Computed values

[r2SCAN+D3(BJ)] Mo₂ReS₄Se₂ (space group Cm, #8), +1.5% biaxial strain in the (001) plane: strain-induced change in total energy = 1.334 meV per atom, average in-plane stress (tensile positive) = 0.976 GPa
[SevenNet-l3i5 (machine-learned potential)] Ti₃Cu₂In₃ (space group P-62m, #189), +1.6% biaxial strain in the (0001) plane, other dimensions held: strain-induced change in total energy = 5.753 meV per atom, average in-plane stress (tensile positive) = 3.116 GPa
[SevenNet-l3i5 (machine-learned potential)] TiWO₅ (space group Amm2, #38), -3% biaxial strain in the (010) plane, other dimensions held: strain-induced change in total energy = 40.61 meV per atom, average in-plane stress (tensile positive) = -17.14 GPa
[r2SCAN] Mg2GeO4 (space group I-42d), +3% biaxial strain in the (001) plane: strain-induced change in total energy = 8.566 meV per atom, average in-plane stress (tensile positive) = 4.088 GPa
[optB88-vdW] ZnBi₂ (space group P-3m1, #164), +5.4% shear strain between [1-100] and [0001] (remark: doubtful): strain-induced change in total energy = -0.353 meV per atom
[WC] Cd2Hg4S3Se3 (space group Cm), -0.8% biaxial strain in the (100) plane: strain-induced change in total energy = 0.394 meV per atom, average in-plane stress (tensile positive) = -0.287 GPa
[SevenNet-l3i5+D3(BJ) (machine-learned potential)] BaCaPb (space group Pnma, #62), -1% biaxial strain in the (100) plane: strain-induced change in total energy = 0.979 meV per atom, average in-plane stress (tensile positive) = -0.422 GPa
[r2SCAN] In₆P₃AsSb₂ (space group P3m1, #156), +2% uniaxial strain along [0001]: strain-induced change in total energy = 3.400 meV per atom, uniaxial stress (tension positive) = 1.869 GPa
[MACE-MPA-0 (machine-learned potential)] Sc4Ni6SiGe (space group P-3m1), +1.6% uniaxial strain along [11-20], other dimensions held: strain-induced change in total energy = 2.366 meV per atom, uniaxial stress (tension positive) = 3.287 GPa
[PBEsol] Sn₂Sb₂Te₃S₂ (space group Cm, #8), -4.5% biaxial strain in the (100) plane: strain-induced change in total energy = 43.16 meV per atom, average in-plane stress (tensile positive) = -5.244 GPa
[SevenNet-l3i5+D3(BJ) (machine-learned potential)] Ga₃AlN₃P (space group R3m, #160), -1% biaxial strain in the (0001) plane: strain-induced change in total energy = 2.096 meV per atom, average in-plane stress (tensile positive) = -2.667 GPa
[SevenNet-l3i5 (machine-learned potential)] Co₄PtNi₄ (space group I4/mmm, #139), -1.2% uniaxial strain along [100]: strain-induced change in total energy = 1.452 meV per atom, uniaxial stress (tension positive) = -3.443 GPa
[MEAM (force field)] VCo₃ (space group Pm-3m, #221), +2.4% biaxial strain in the (001) plane: strain-induced change in total energy = 9.173 meV per atom, average in-plane stress (tensile positive) = 5.307 GPa
[PBEsol] Mg₂Pb₅S₅Se₂ (space group Cm, #8), -3% uniaxial strain along [010]: strain-induced change in total energy = 4.682 meV per atom, uniaxial stress (tension positive) = -2.031 GPa
[PBEsol] Al2SSe2 (space group Cc), -1% uniaxial strain along [001]: strain-induced change in total energy = 0.532 meV per atom, uniaxial stress (tension positive) = -0.672 GPa
[PBEsol] CaZrSeO6 (space group P312), +0.8% biaxial strain in the (11-20) plane: strain-induced change in total energy = 0.590 meV per atom, average in-plane stress (tensile positive) = 1.214 GPa
[MACE-MPA-0 (machine-learned potential)] Sc₄Au₃Cu (space group P4/mmm, #123), -0.75% biaxial strain in the (001) plane: strain-induced change in total energy = 0.798 meV per atom, average in-plane stress (tensile positive) = -0.890 GPa
[PBEsol] Ga₂AlPAs₂ (space group Imm2, #44), -3% biaxial strain in the (010) plane, other dimensions held: strain-induced change in total energy = 24.64 meV per atom, average in-plane stress (tensile positive) = -6.253 GPa
[PET-OMat-S+D3(BJ) (machine-learned potential)] TaMnCoAl (space group F-43m), +0.8% biaxial strain in the (110) plane: strain-induced change in total energy = 2.252 meV per atom, average in-plane stress (tensile positive) = 3.463 GPa
[HSE06] In₂Ga₃P₅ (space group Cm, #8), -1.2% uniaxial strain along [010]: strain-induced change in total energy = 1.289 meV per atom, uniaxial stress (tension positive) = -1.516 GPa
[PBEsol] SrAg₂GeS₂Se₂ (space group P1, #1), -3% biaxial strain in the (010) plane: strain-induced change in total energy = 7.240 meV per atom, average in-plane stress (tensile positive) = -1.614 GPa
[PBEsol] MnFe14Si (space group Cmmm), +2.25% uniaxial strain along [100], other dimensions held (remark: doubtful): strain-induced change in total energy = 4.999 meV per atom
[rigid-ion Morse (force field)] Sr2Fe2O5 (space group Pbcm), +1.6% uniaxial strain along [010] (remark: doubtful: it relaxed to a cell whose proportions differ from the given one's by over 8%): strain-induced change in total energy = 1.066 meV per atom, uniaxial stress (tension positive) = 1.630 GPa
[SevenNet-l3i5 (machine-learned potential)] Au₇Ni₂ (space group P-31m, #162), -1% uniaxial strain along [1-100]: strain-induced change in total energy = 0.417 meV per atom, uniaxial stress (tension positive) = -0.847 GPa
[PBEsol] CoGaGe (space group P4/nmm, #129), -2.4% biaxial strain in the (001) plane (remark: doubtful): strain-induced change in total energy = 13.46 meV per atom
[PET-OMat-S (machine-learned potential)] Ca₇Bi₃O₂ (space group I4/mmm, #139), +2.4% biaxial strain in the (001) plane: strain-induced change in total energy = 6.666 meV per atom, average in-plane stress (tensile positive) = 1.679 GPa
[SevenNet-0 (machine-learned potential)] La₆CuAuAl₆Si₄ (space group P-62m, #189), +4.5% biaxial strain in the (0001) plane, other dimensions held: strain-induced change in total energy = 31.15 meV per atom, average in-plane stress (tensile positive) = 4.614 GPa
[GAM] In₅P₃Sb₂ (space group Imm2, #44), +4.5% biaxial strain in the (001) plane, other dimensions held: strain-induced change in total energy = 32.95 meV per atom, average in-plane stress (tensile positive) = 3.464 GPa
[LDA] zinc-blende HgSe (space group F-43m), +3.6% shear strain between [110] and [001]: strain-induced change in total energy = 2.559 meV per atom, tangential stress = 0.816 GPa
[PET-OMat-S (machine-learned potential)] Ni₂Cu (space group P-3m1, #164), -0.75% biaxial strain in the (0001) plane: strain-induced change in total energy = 1.538 meV per atom, average in-plane stress (tensile positive) = -3.033 GPa
[PET-OMat-S (machine-learned potential)] LaBiS (space group P4/nmm), -0.8% biaxial strain in the (001) plane: strain-induced change in total energy = 2.048 meV per atom, average in-plane stress (tensile positive) = -1.463 GPa
[PET-OMAD-S (machine-learned potential)] In₆N₅As (space group P31m, #157), -0.8% uniaxial strain along [11-20]: strain-induced change in total energy = 0.456 meV per atom, uniaxial stress (tension positive) = -1.037 GPa